Computed values

When the Vac$_{\mathrm{Si}}$-Li$_{\mathrm{i}}$ associate in Si-I (charge +1, spin 1, about Cs symmetry, nucleus: Si with 3 Si at 2.32 to 2.36 Å and 1 Li at 2.54 Å, 4.26 Å from the atom with the most spin) is calculated with DD-PBE0 on HSE06 geometries, the ∫(ρ↑ − ρ↓) dV over the atom's Voronoi cell is 0.299 electrons. When the Vac$_{\mathrm{O}}$-Vac$_{\mathrm{O}}$ associate in baddeleyite-type HfO$_2$ (charge -1, spin 1/2, on the O site with 4 Hf at a mean 2.20 Å and the O site with 4 Hf at a mean 2.20 Å, about Ci symmetry, nucleus: Hf with 6 O at 2.05 to 2.26 Å, 3.42 Å from the atom with the most spin, mean of 2 alike) is calculated with DD-PBE0 on HSE06 geometries, the ∫(ρ↑ − ρ↓) dV over the atom's Voronoi cell is 0.019 electrons. When the F$_{\mathrm{C}}$-Vac$_{\mathrm{C}}$ associate in 4H-SiC (4H polytype, charge 0, spin 1/2, on the quasi-cubic site of C and the quasi-cubic site of C, about C1 symmetry, nucleus: Si with 3 C at 1.88 to 1.96 Å and 1 Si at 2.43 Å, 2.96 Å from the atom with the most spin) is calculated with HSE06, the ∫(ρ↑ − ρ↓) dV over the atom's Voronoi cell is 0.033 electrons, the local s-channel spin population (PAW-sphere projection) is 0.006 electrons, the p-orbital spin population in the atom's PAW sphere is 0.009 electrons and the d-orbital spin population in the atom's PAW sphere is 0.001 electrons. We ran r2SCAN on HSE06 geometries on Cr$_{\mathrm{Si}}$ in β-Si$_3$N$_4$ (space group P6$_3$/m) (charge -1, spin 3/2, about Cs symmetry, nucleus: Si with 4 N at 1.68 to 1.76 Å, 3.0 Å from the atom with the most spin, mean of 2 alike) and found that its ∫(ρ↑ − ρ↓) dV over the atom's Voronoi cell is 0.008 electrons. When the H$_{\mathrm{i}}$-O$_{\mathrm{i}}$ associate in alpha-quartz SiO$_2$ (space group P3$_2$21) (charge 0, spin 1/2, about C1 symmetry, nucleus: Si with 5 O at 1.63 to 1.95 Å, 1.95 Å from the atom with the most spin) is calculated with HSE06, the ∫(ρ↑ − ρ↓) dV over the atom's Voronoi cell is -0.010 electrons, the local s-channel spin population (PAW-sphere projection) is -0.003 electrons, the p-orbital spin population in the atom's PAW sphere is -0.005 electrons and the d-orbital spin population in the atom's PAW sphere is -0.002 electrons. We ran r2SCAN on HSE06 geometries on H$_{\mathrm{i}}$ in cubic Y$_2$O$_3$ (charge 0, spin 1/2, about C3 symmetry, nucleus: Y with 6 O at 2.25 to 2.33 Å, 4.2 Å from the atom with the most spin, mean of 3 alike) (remark: this charge is never the stable one) and found that its ∫(ρ↑ − ρ↓) dV over the atom's Voronoi cell is 0.000 electrons. We ran r2SCAN on HSE06 geometries on Pt$_{\mathrm{Zn}}$ in wurtzite ZnO (charge +2, spin 1, about C3v symmetry, nucleus: Pt with 5 O at 2.00 to 2.03 Å, part of the defect and with the most spin) (remark: the ground state is unsure) and found that its ∫(ρ↑ − ρ↓) dV over the atom's Voronoi cell is 1.005 electrons. When C on N's site next to a vacancy of O in Si2N2O (space group Cmc21) (charge 0, spin 1/2, about C1 symmetry, nucleus: Si with 1 O at 1.63 Å, 2 N at 1.72 Å and 1 C at 1.82 Å, 1.82 Å from the atom with the most spin) is calculated with DD-PBE0 on HSE06 geometries, the ∫(ρ↑ − ρ↓) dV over the atom's Voronoi cell is 0.013 electrons. When C$_{\mathrm{i}}$ in zinc-blende Si$_{0.5}$Ge$_{0.5}$ (space group F-43m) (an ordered alloy, charge -1, spin 1/2, about Cs symmetry, nucleus: Ge with 1 C at 1.88 Å and 2 Si at 2.32 Å, with the most spin) is calculated with HSE06, the ∫(ρ↑ − ρ↓) dV over the atom's Voronoi cell is 0.431 electrons, the local s-channel spin population (PAW-sphere projection) is 0.019 electrons, the p-orbital spin population in the atom's PAW sphere is 0.205 electrons and the d-orbital spin population in the atom's PAW sphere is 0.001 electrons. We ran HSE06 on a vacancy of Hf in HfSiO4 (space group I41/amd) (charge +1, spin 1/2, about C1 symmetry, nucleus: Hf with 8 O at 2.11 to 2.29 Å, 4.22 Å from the atom with the most spin) (remark: the state is in doubt) and found that its ∫(ρ↑ − ρ↓) dV over the atom's Voronoi cell is 0.000 electrons. We ran HSE06 on Mg$_{\mathrm{Hf}}$ in ordered Hf$_{0.5}$Zr$_{0.5}$O$_2$ (space group Pc) (polar orthorhombic phase, Hf and Zr in alternate (001) planes, charge -1, spin 1/2, about C1 symmetry, nucleus: Hf with 7 O at 2.03 to 2.26 Å, 2.26 Å from the atom with the most spin) and found that its ∫(ρ↑ − ρ↓) dV over the atom's Voronoi cell is -0.011 electrons, its p-orbital spin population in the atom's PAW sphere is -0.001 electrons and its d-orbital spin population in the atom's PAW sphere is -0.011 electrons.